DFT results

Task: estimate the r2SCAN molecular dynamics result for the recoil ejection of HfF from the surface of reconstruction of clean monoclinic HfO$_2$(001) in which 2 F were then put in place of O at 0.9 per nm² (23.85 eV recoil along the outward surface normal applied to HfF as a unit, bridging ligands included, 6 Hf-O and 1 F-Hf surface bonds, Hf 1.42 Å beneath the topmost atom, 1.06 nm² supercell, T = 0 K, single MD trajectory).
Answer: gain in potential energy (at 10.56 fs) 2.19 eV, gain in potential energy (at 22.54 fs) 4.19 eV, gain in potential energy (at 35.19 fs) 5.68 eV, gain in potential energy (at 48.82 fs) 8.92 eV, gain in potential energy (at 64.29 fs) 11.10 eV and gain in potential energy (at 80.13 fs) 12.46 eV

Q: What does DD-r2SCAN give for an interstitial F atom next to a substitutional Hf impurity at the Si site in α-quartz SiO$_2$ (space group P3$_2$21) (spin-polarized, total moment 1 μB at charge state 0 and 0 μB at charge state -1, not the lowest-energy structure but a metastable one at charge state -1) (remark: such values missed their lab check)?
A: The emission width at 0 K (electron capture at charge 0) is 0.77 eV and the emission width at 0 K (hole capture at charge -1) is 0.66 eV.